- Ba$_{3}$HfZr$_{2}$O$_{9}$ (P2/m, no. 10), neutral $\mathrm{Hf_{Zr}}$, 30-atom supercell, referenced to the pure elements: LAK (remark: doubtful: it includes the strain energy of another functional's geometry) formation enthalpy -0.59 eV
- NbSi$_{5}$C$_{6}$ (P3m1, no. 156): r2SCAN meta-GGA density of states within about 0.4 eV of the Fermi energy 0.182 states/eV per atom
- WRuN (P4/nmm, no. 129), neutral $\mathrm{V_{N}}$, supercell size: 24 atoms: r2SCAN meta-GGA mean radial displacement of the defect's first coordination shell (positive outward) -0.001 angstrom, maximum host-atom displacement 0.097 angstrom
- WSiC$_{2}$ (P3m1, no. 156), neutral $\mathrm{Si_{W}}$ (site 1 of 2), 32-atom supercell, referenced to the pure elements: SevenNet-l3i5 (machine-learned potential) formation enthalpy -0.81 eV
- KTlTiF$_{6}$ (P3m1, no. 156): HSEsol calculated band gap E$_{g}$ 4.98 eV
- Al$_{3}$InGa$_{4}$O$_{12}$ (P-3m1, no. 164): MACE-MPA-0 (machine-learned potential) (remark: doubtful: the cell and its end members may not have kept one structure) energy of mixing ΔE$_{mix}$ (reference states: InGaO$_{3}$ and AlGaO$_{3}$, both in space group P63/mmc) 25.11 meV atom⁻¹
- HfTa$_{2}$C$_{3}$ (P-3m1, no. 164): DFT (PBEsol) frequency of the lowest Γ-point optical mode (negative values denote imaginary frequencies) 109.8 cm⁻¹
- WVS₂Te₂ (P6̄m2, No. 187): LDA (VWN) density of states within about 0.4 eV of the Fermi energy 0.466 states/eV per atom, spin polarisation of the electronic states near the Fermi level -18.85 %, maximum site-projected spin moment 0.613 μ_B
- AsSbI$_{6}$ (R3, no. 146), two-dimensional crystal, layer count 2: PBEsol+D3(BJ) valence band maximum below the vacuum level 5.74 eV
- SnSiC2 (P3m1), neutral C-on-Si antisite (site 3 of 3), 36-atom cell: DFT (PBEsol) calculated largest energy gap near the Fermi level 0.576 eV, calculated E$_{LUMO}$ − E$_{HOMO}$ 0.576 eV
- NaLi$_{2}$H$_{3}$ (P-3m1, no. 164), (10-10) face, 13.1-Å-thick slab: DFT-LDA conduction band minimum below the vacuum level 1.39 eV
- rhombohedral Sb (R-3m), neutral Sb vacancy, 32-atom cell: DFT-LDA (remark: doubtful) density of states within about 0.4 eV of the Fermi energy 0.323 states/eV per atom
- tetragonal silicon(IV) sulfide (I-42d, no. 122): HSE06 hybrid DFT calculated band gap E$_{g}$ 4.33 eV
- Pb₃SSeTe (I4mm, No. 107): PET-OMat-S (machine-learned potential) average volume per atom 31.4 Å³ per atom
- YSc2N3 (Immm), (010) surface, 6.9 Å film: DFT (PBEsol) average distance from each atom to its closest neighbor 2.240 angstrom, film thickness t from the outermost nuclear positions 4.625 angstrom, shortest interatomic distance 2.208 angstrom
- InGa$_{2}$AlAs$_{4}$ (R3m, no. 160), $\mathrm{Sb_{As}}$ (next to 4 Ga), sublattice concentration 1/16: PET-MAD-S 1.6+D3(BJ) (machine-learned potential) ΔE$_{sub}$ 0.54 eV
- Si$_{2}$GeSn (P-4m2, no. 115), neutral $\mathrm{Ge_{Si}}$, 32-atom supercell, referenced to the pure elements: DFT (PBE) (remark: doubtful: it includes the strain energy of another functional's geometry) formation enthalpy -0.09 eV
- In$_{2}$PBi (R3m, no. 160): DFT (PBE) density of states within about 0.2 eV of the Fermi energy 0.174 states/eV per atom, Fermi-surface average of v$_{F}$ 3.607 10⁵ m/s
- Zn$_{6}$SeTe$_{5}$ (C2, no. 5), (100) face, 12.7-Å-thick slab: HSE06@PBE valence band maximum below the vacuum level 5.70 eV
- Li$_{2}$TaNbO$_{6}$ (R-3, no. 148), (11-20) face, 5.2-Å-thick slab: DFT (PBE) (remark: doubtful: the cells may differ in a second way, such as a distortion that only some of them made, so their differences needn't come from the stated change) conduction band minimum below the vacuum level 3.02 eV
- LiNbO3-type ZnSnO3 (R3c), (11-20) surface, 10.7 Å film: PW91 valence band maximum below the vacuum level 7.04 eV
- Zr$_{2}$TiGeO$_{8}$ (Pmmm, no. 47), $\mathrm{N_{O}}$ (next to 2 Ge and 1 Zr), sublattice concentration 1/24: DFT (PBE) total spin magnetic moment of the cell 1 μ_B, maximum site-projected spin moment 0.585 μ_B
- FeCo$_{5}$ (P2/m, no. 10): DFT (PBEsol) density of states within about 0.2 eV of the Fermi energy 0.987 states/eV per atom, spin polarisation of the electronic states near the Fermi level -69.10 %, maximum site-projected spin moment 2.500 μ_B
- InSbSe3 (R3m): PBE+D3(BJ) average volume per atom 25.6 Å³ per atom
- ZrHfO4 (P21/m), (010) surface, 3.4 Å film: PET-MAD-S 1.6+D3(BJ) (machine-learned potential) surface energy 1.35 J/m2
- TiNbCN (R3m), (11-20) surface, 4.6 Å film: DFT (PBE) surface energy 2.93 J/m2
- In$_{2}$CTe (R3m, no. 160), (11-20) face, 7.9-Å-thick slab: DFT (PBEsol) calculated E$_{g}$ (direct) 0.744 eV
- Cd$_{2}$GeSiO$_{6}$ (R3, no. 146): DFT-LDA (remark: doubtful) reciprocal of the direction-averaged inverse hole effective mass 2.151 m_e
- CdIn$_{2}$Se$_{4}$ (cadmium indium selenide) (P-42m, no. 111), $\mathrm{S_{Se}}$, sublattice concentration 1/16: HSE06@PBE calculated largest energy gap near the Fermi level 1.664 eV, calculated E$_{LUMO}$ − E$_{HOMO}$ 1.664 eV; vs experiment: undoped CdIn2Se4 (α, P-42m): band gap 1.61 eV (83 K, indirect, photoconductivity)
- CoAl (cobalt monoaluminide), (110) surface slab, roughly 10 Å in thickness, outermost Al sites occupied by Ti: DFT (PBEsol) calculated band gap E$_{g}$ 0.00 eV
- MgCd$_{4}$S$_{4}$Te (I-4m2, no. 119): PET-OMat-S+D3(BJ) (machine-learned potential) frequency of the lowest Γ-point optical mode (negative values denote imaginary frequencies) 25.70 cm⁻¹
- FeNiB$_{2}$ (Pmn2$_{1}$, no. 31), (100) face, 9.2-Å-thick slab: BLYP (remark: doubtful: it includes the strain energy of another functional's geometry) surface energy 2.06 J/m2